Task: estimate the r2SCAN molecular dynamics result for one impact of a neutral 25 eV H atom on MoS2 (monolayer) (incident along the normal, on a line that passes 1.44 Å from S at the top and 1.89 Å from S at the top, slab at 0 K, depths below the host's highest atom, negative above it) (remark: one trajectory, not a mean).
Answer: distance from the projectile to the nearest atom at 5.6 fs 1.49 Å, distance from the projectile to the nearest atom at 6.1 fs 1.45 Å, distance from the projectile to the nearest atom at 7.4 fs 1.63 Å, distance from the projectile to the nearest atom at 9.3 fs 1.60 Å, distance from the projectile to the nearest atom at 10.2 fs 1.92 Å and distance from the projectile to the nearest atom at 12 fs 2.88 Å

Q: What does r2SCAN molecular dynamics give for one impact of a neutral 6.8 eV Xe atom on clean Pt(111) (incident at 30° from the normal, on a line that passes 0.85 Å from Pt at the top and 1.93 Å from Pt at the top, slab at 0 K, depths below the host's highest atom, negative above it) (remark: one trajectory, not a mean)?
A: The distance from the projectile to the nearest atom at 160.5 fs is 2.83 Å, the distance from the projectile to the nearest atom at 196.5 fs is 3.25 Å, the distance from the projectile to the nearest atom at 232.5 fs is 3.74 Å, the distance from the projectile to the nearest atom at 268.5 fs is 4.17 Å and the distance from the projectile to the nearest atom at 304.5 fs is 4.63 Å.

Task: estimate the r2SCAN molecular dynamics result for one impact of a neutral 8 eV He atom on clean W(100) (incident along the normal, on a line that passes 0.70 Å from W at the top and 1.57 Å from W 1.5 Å below the top, slab at 0 K, depths below the host's highest atom, negative above it) (remark: one trajectory, not a mean).
Answer: distance from the projectile to the nearest atom at 19.9 fs 2.02 Å, distance from the projectile to the nearest atom at 23.6 fs 2.35 Å, distance from the projectile to the nearest atom at 30.6 fs 2.52 Å, distance from the projectile to the nearest atom at 37.5 fs 3.28 Å, distance from the projectile to the nearest atom at 44.3 fs 3.61 Å and distance from the projectile to the nearest atom at 51.1 fs 3.93 Å

Task: estimate the r2SCAN molecular dynamics result for one impact of a neutral 15 eV Ar atom on amorphous SiO2 slab bearing 1.4 free OH groups per square nanometer (incident along the normal, aimed at a point 0.1 Å from the highest Si atom, on a line that passes 1.28 Å from O at the top and 1.96 Å from H 0.1 Å above the top, slab at 0 K, depths below the host's highest atom, negative above it) (remark: one trajectory, not a mean; a learned potential made the glass).
Answer: distance from the projectile to the nearest atom at 64.3 fs 2.60 Å, distance from the projectile to the nearest atom at 82.3 fs 3.38 Å, distance from the projectile to the nearest atom at 100.3 fs 3.56 Å and distance from the projectile to the nearest atom at 118.3 fs 3.67 Å

Q: What does r2SCAN molecular dynamics give for one impact of a neutral 50 eV Ar atom on clean (100) surface of silicon with buckled dimers in a p(2×2) arrangement (incident along the normal, aimed at a point 0.1 Å from the highest Si atom, on a line that passes 0.10 Å from Si at the top and 1.82 Å from Si 1.4 Å below the top, slab at 0 K, depths below the host's highest atom, negative above it) (remark: one trajectory, not a mean)?
A: The distance from the projectile to the nearest atom at 0.8 fs is 3.78 Å, the distance from the projectile to the nearest atom at 5 fs is 3.13 Å, the distance from the projectile to the nearest atom at 9.2 fs is 2.49 Å, the distance from the projectile to the nearest atom at 13.5 fs is 1.86 Å, the distance from the projectile to the nearest atom at 18.1 fs is 1.37 Å and the distance from the projectile to the nearest atom at 19.2 fs is 1.35 Å.

Q: What does r2SCAN molecular dynamics give for one impact of a neutral 30 eV Ar atom on graphite (0001) substrate (incident along the normal, on a line that passes 0.08 Å from C at the top and 1.36 Å from C at the top, slab at 0 K, depths below the host's highest atom, negative above it) (remark: one trajectory, not a mean)?
A: The distance from the projectile to the nearest atom at 69 fs is 2.01 Å, the distance from the projectile to the nearest atom at 82.2 fs is 2.53 Å and the distance from the projectile to the nearest atom at 93.3 fs is 3.40 Å.